Computed values

monoclinic HfO2 (P2_1/c), Nb at the Hf position paired with C at the O position (NbHf–CO), charge -2, spin 1/2, on the O site with 4 Hf at a mean 2.20 Å, about C1 symmetry, nucleus: Nb with 1 C at 1.99 Å and 6 O at 2.10 to 2.36 Å, part of the defect and with the most spin; HSE06 (remark: transition-metal guests' couplings missed their lab check; much of the isotropic part may be the PAW potential's error; the PAW potential put a test molecule's isotropic part far off; the orbital term is left out, and may be large); principal component of A(⁹³Nb) with the smallest absolute value -206 MHz; principal component of A(⁹³Nb) with the second-largest absolute value -224 MHz; ⁹³Nb HFC principal value (largest in magnitude) -499 MHz; A_iso,core(⁹³Nb) -46.4 MHz